{"compound": "aminated monoclinic HfO2(001), with 3.8 bridging NH2 and 3.8 bridging OH per nm²", "system": "surface O atom (bonded to 2 Hf, and to Hf of the adsorbate; 0.2 Å below the adsorbate-free surface's top heavy atom) beside reacted Hf(NMe2)4 (turned into C8H25HfN4 (with H from the slab, on N and O)), coverage 0.95 per nm²", "method": "r2SCAN ΔSCF on r2SCAN+rVV10 geometries", "remark": "its lab check passed, but had no case like this; the surface is metastable, as it has a lower form; other products may be lower", "core-level O 1s binding energy (from the vacuum level of the adsorbate-free surface, calibrated to one measured line) [eV]": 534.23, "core-level O 1s binding-energy shift (relative to the substrate's own line) [eV]": -0.48, "initial-state part of the O 1s shift (relative to the substrate's own line) [eV]": -0.42, "final-state (screening) part of the O 1s shift (relative to the substrate's own line) [eV]": -0.06}
{"compound": "hydroxylated (001) face of anatase-phase TiO₂ bearing 4.7 terminal OH groups per square nanometer", "system": "surface O atom (bonded to 3 Ti, and to Hf of the adsorbate; 1.8 Å below the adsorbate-free surface's top heavy atom; one of 2 alike) beside intact adsorbed HfBr4, adsorbed at an areal density of 0.78/nm²", "method": "PBEsol ΔSCF on r2SCAN+rVV10 geometries", "remark": "its lab check passed, but had no case like this; the real surface's full reconstruction is left out", "core-level O 1s binding energy (from the vacuum level of the adsorbate-free surface, calibrated to one measured line) [eV]": 535.90, "core-level O 1s binding-energy shift (relative to the substrate's own line) [eV]": 0.21}
{"compound": "Si(100)-(2×1), with one F on each dimer atom", "system": "O atom (in CO2; bonded to C, and to Si of the surface) of reacted CO2 (inserted into a surface Si-Si bond), coverage 0.85 per nm²", "method": "PBEsol ΔSCF on r2SCAN+rVV10 geometries", "remark": "other products may be lower", "core-level O 1s binding energy (from the vacuum level of the adsorbate-free surface, calibrated to one measured line) [eV]": 538.38}
{"compound": "hydroxylated wurtzite ZnO(101̄0) with 3.0 terminal OH, 3.0 bridging OH and 3.0 H₂O per nm²", "system": "surface O atom (bonded to Zn, and to Ta of the adsorbate; accepting an H bond from O; level with the adsorbate-free surface's top heavy atom) beside the adsorbed product of the step O-H* + Ta(NMe2)5 → O-Ta(NMe2)4* + HNMe2, adsorbed at an areal density of 0.75/nm²", "method": "r2SCAN ΔSCF on r2SCAN+rVV10 geometries", "remark": "its lab check passed, but had no case like this; the product may have lower forms", "core-level O 1s binding energy (from the vacuum level of the adsorbate-free surface, calibrated to one measured line) [eV]": 534.83, "core-level O 1s binding-energy shift (relative to the substrate's own line) [eV]": -0.13, "initial-state part of the O 1s shift (relative to the substrate's own line) [eV]": -0.26, "final-state (screening) part of the O 1s shift (relative to the substrate's own line) [eV]": 0.13}